Calculations on (0001)-oriented wurtzite Al$_{0.67}$Sc$_{0.33}$N between shorted (111)-oriented platinum electrodes (8 cation planes thick, ordered alloy with zigzag chains of the rarer cation, fcc Pt strained to fit the film, abrupt single-domain model, polarized from bottom to top, with one N vacancy in the layer of cation plane 3 from the bottom, one per 55 Å², neutral cell, planes counted from the interface that the polarization points away from) with r2SCAN+rVV10 (remark: not checked against measurements) yield an out-of-plane polar cation-anion offset in cation plane 7 of 0.53 Å and an out-of-plane polar cation-anion offset in cation plane 8 of 0.59 Å.